Q: What does HISS give for Sr6AsN (C2/m)?
A: The lowest optical phonon frequency at Γ (imaginary shown as negative) is 54.29 cm^-1.

Q: What does PET-MAD-S 1.6 (machine-learned potential) give for HgCu2GeTe2SSe (Cm) (-2.4% uniaxial strain along [001])?
A: The lowest optical phonon frequency at Γ (imaginary shown as negative) is 31.47 cm^-1.

Q: What does LDA give for GaRhVTi (F-43m)?
A: The DOS near EF (about ±0.4 eV) is 0.575 states/eV per atom, the spin polarization P close to the Fermi level is -32.33 % and the highest spin magnetic moment among all atomic sites is 2.067 μB.

Q: What does PBEsol+DMFT give for InNi6Ta (P4/mmm)?
A: The largest lasting magnetic moment of any d shell in the paramagnetic regime is 0.039 μB, the maximum equal-time d-shell moment is 1.030 μB and the quasiparticle mass enhancement is 1.271.

Q: What does GGA-PBEsol give for NiO (R-3m)?
A: The unit cell dimension a is 2.923 angstrom, the unit-cell parameter c is 7.087 angstrom, the D_calc is 7.096 g cm⁻³, the average nearest-neighbour interatomic distance is 2.060 angstrom, the d_min(Ni–first shell) is 2.060 angstrom and the longest Ni bond length in the first coordination shell is 2.060 angstrom.
As measured, it has a = 4.18 Å (NaCl type, rhombohedrally distorted) and a density of 6.79 g/cm³ (trigonal, 296 K, X-ray density).

Q: What does vdW-DF3-opt1 give for GaAlBi2 (R3m)?
A: The average volume per atom is 32.1 Å3/atom.

Task: estimate the GGA-PBEsol result for NaHS (I4/m) (-1.2% biaxial strain in the (001) plane).
Answer: average volume per atom 16.2 Å3/atom

Task: estimate the HSE result for Sn2MgBeP4 (I-42m).
Answer: calculated bandgap energy 1.53 eV

Q: What does r²SCAN+D3(BJ)-ATM give for HfAg3KSe4 (P-43m)?
A: The lowest optical phonon frequency at Γ (imaginary shown as negative) is 33.10 cm^-1, the average electronic part of the relative permittivity is 4.827, the directionally averaged long-wavelength refractive index is 2.197 and the birefringence (ne − no) is 0.000.

Task: estimate the GGA-PBEsol result for ZnCdMg2Se4 (P3m1).
Answer: electron effective mass 0.12 m_e

Task: estimate the optB88-vdW result for SnY2Se (R-3m).
Answer: average volume per atom 27.3 Å3/atom

Task: estimate the MACE-MPA-0 (machine-learned potential) result for InS (Pnnm) (+0.5% biaxial strain in the (001) plane).
Answer: energy relative to the unstrained structure 0.357 meV/atom and ⟨σ∥⟩ (tension positive) 0.456 GPa

Task: estimate the BLYP+D3(BJ) result for α-GaAgO2 (R-3m) (-3% uniaxial strain along [1-100]).
Answer: calculated bandgap energy 0.54 eV
Measurements on unstrained GaAgO2 (α, R-3m) find a band gap of 2.4 eV.

Q: What does r²SCAN+rVV10 give for PtZr2S2Se4 (P3m1)?
A: The lowest optical phonon frequency at Γ (imaginary shown as negative) is 23.80 cm^-1.

Task: estimate the GGA-PBEsol result for epsilon-InAu3 (-1% uniaxial strain along [001]) (remark: without LO-TO splitting).
Answer: top zone-centre optical mode 158 cm^-1

Q: What does GGA-PBEsol give for Ir5Ta (Cmmm) (+1.5% biaxial strain in the (001) plane, other dimensions held)?
A: The DOS near EF (about ±0.2 eV) is 0.638 states/eV per atom, the energy relative to the unstrained structure is 16.15 meV/atom and the ⟨σ∥⟩ (tension positive) is 11.45 GPa.

Q: What does LDA give for PbHf4Ge (I422) (remark: without LO-TO splitting)?
A: The top zone-centre optical mode is 261 cm^-1.

Task: estimate the DD-RSH-CAM result for SrZn2Cl6 (C2/m).
Answer: calculated bandgap energy 8.13 eV

Q: What does LDA give for PdNiSn4 (R-3m) (on the lattice of CoNiSn4)?
A: The DOS near EF (about ±0.2 eV) is 0.367 states/eV per atom.

Task: estimate the rSCAN result for CSi3 (P-6m2) (+2.25% biaxial strain in the (0001) plane).
Answer: DOS near EF (about ±0.2 eV) 0.108 states/eV per atom

Task: estimate the AM05 result for LuSr2AsO6 (Fm-3m).
Answer: electron effective mass 0.37 m_e

Task: estimate the PET-OMat-S+D3(BJ) (machine-learned potential) result for MoW3S2Se6 (P3m1) (+1.5% biaxial strain in the (0001) plane) (remark: without LO-TO splitting).
Answer: top zone-centre optical mode 411 cm^-1

Task: estimate the HISS result for NiAs-type NbS (+1% uniaxial strain along [1-100]).
Answer: calculated bandgap energy 0.00 eV

Task: estimate the LC-ωPBE result for Sn2HfO6 (P-31m) (+2.4% uniaxial strain along [0001]).
Answer: lowest optical phonon frequency at Γ (imaginary shown as negative) 112.0 cm^-1